First-principles data

Crystal	Symmetry	System	Method	Remark	Result
Sr2OPo	P4/nmm	neutral O vacancy, 32-atom cell	HSE06	-	calculated widest band gap in the vicinity of the Fermi level 1.945 eV; calculated energy separation between the highest filled and lowest empty states 0.156 eV; net magnetic moment of the simulation cell (spin only) 0.000 Bohr magnetons; maximum site-projected spin moment 0.000 Bohr magnetons
ordered InP0.5Sb0.5 (0 0 1)	P21/m	film 10.8 angstroms in thickness	r2SCAN	-	surface energy 0.22 J/m²
SrRuP	P4/nmm	-	PBEsol	-	lowest zone-center optical phonon frequency (negative if imaginary) 85.93 cm^-1
LiMgH3 (11-20)	R-3	film 9.9 angstroms in thickness	r2SCAN	-	CBM depth below vacuum 1.74 eV
NaLi2Nb3Rh3In3	Imm2	-	HSE06	doubtful	hole effective mass m_h* harmonically averaged over directions 0.347 m_0
Co3Ga2Ge2	Immm	Rh substituting for Co (8-fold site), 6.67% Rh	PBEsol	-	electronic DOS in a window of about ±0.4 eV centered on the Fermi energy 0.565 states/eV per atom
Ti4Co7Ge6	Im-3m	Ir_Ge, 1 in every 12 substituted	HSE06	doubtful: it includes the strain energy of another functional's geometry	substitution energy 0.45 eV
Zr3ON	R3c	-	MACE-MPA-0 (machine-learned potential)	-	atomic volume 14.7 Å^3/atom